Simulation summary

polar orthorhombic (Pca21) Hf0.5Zr0.5O2 with Sn on 12.5% of the cation sites, stress-free, one quasi-random Hf14Zr14Sn4O64 cell, single domain, axis 1 the long one and 3 along the polarization as counted from fluorite; r2SCAN+rVV10 (remark: not checked against measurements); stiffness matrix element C44 91 GPa; stiffness matrix element C55 81 GPa; stiffness matrix element C66 126 GPa
ZrO2:Yb (Pca2₁, 12.5% cation-site substitution, 3.12% of O sites vacant for charge balance), stress-free, one quasi-random Zr28Yb4O62 cell, single domain, axis 1 the long one and 3 along the polarization as counted from fluorite; DFT (LDA) (remark: not checked against measurements; the polar phase is strongly distorted; the atoms moved further after the cell was relaxed, which leaves some stress); stiffness matrix element C44 50 GPa; stiffness matrix element C55 57 GPa; stiffness matrix element C66 92 GPa
charge-compensated Al/Y co-doped polar orthorhombic ZrO2 (Pca2_1) with Al on 3.12% and Y on 3.12% of cation sites and vacancies on 1.56% of O sites, stress-free, one quasi-random Zr30AlYO63 cell, single domain, axis 1 the long one and 3 along the polarization as counted from fluorite; DFT (LDA) (remark: not checked against measurements); stiffness matrix element C44 77 GPa; stiffness matrix element C55 78 GPa; stiffness matrix element C66 114 GPa
polar orthorhombic (Pca21) Hf0.5Zr0.5O2 with Ca on 6.25% of the cation sites and compensating vacancies on 3.12% of the O sites, (001) film at +2% biaxial strain, one quasi-random Hf15Zr15Ca2O62 cell, single domain, axis 1 the long one and 3 along the polarization as counted from fluorite; r2SCAN+rVV10 (remark: not checked against measurements); stiffness matrix element C44 79 GPa; stiffness matrix element C55 62 GPa; stiffness matrix element C66 89 GPa
polar orthorhombic (Pca21) HfO2 with Be on 3.12% of the cation sites and compensating vacancies on 1.56% of the O sites, (001) film at +2% biaxial strain, one quasi-random Hf31BeO63 cell, single domain, axis 1 the long one and 3 along the polarization as counted from fluorite; DFT-PBEsol (remark: not checked against measurements); stiffness matrix element C44 80 GPa; stiffness matrix element C55 58 GPa; stiffness matrix element C66 99 GPa
o-Hf0.5Zr0.5O2 (Pca2₁, polar), (001) film at -3% biaxial strain, one quasi-random Hf16Zr16O64 cell, single domain, axis 1 the long one and 3 along the polarization as counted from fluorite; DFT-r2SCAN (remark: not checked against measurements); stiffness matrix element C44 97 GPa; stiffness matrix element C55 108 GPa; stiffness matrix element C66 160 GPa
charge-compensated La/Ti co-doped polar orthorhombic Hf0.5Zr0.5O2 (Pca2_1) with La on 6.25% and Ti on 3.12% of cation sites and vacancies on 1.56% of O sites, stress-free, one quasi-random Zr15Hf14La2TiO63 cell, single domain, axis 1 the long one and 3 along the polarization as counted from fluorite; DFT-HSE06 (remark: not checked against measurements); stiffness matrix element C44 83 GPa; stiffness matrix element C55 61 GPa; stiffness matrix element C66 102 GPa
charge-compensated La/Ce co-doped polar orthorhombic Hf0.5Zr0.5O2 (Pca2_1) with La on 6.25% and Ce on 3.12% of cation sites and vacancies on 1.56% of O sites, stress-free, one quasi-random Zr15Hf14La2CeO63 cell, single domain, axis 1 the long one and 3 along the polarization as counted from fluorite; DFT (LDA) (remark: not checked against measurements); stiffness matrix element C44 83 GPa; stiffness matrix element C55 79 GPa; stiffness matrix element C66 112 GPa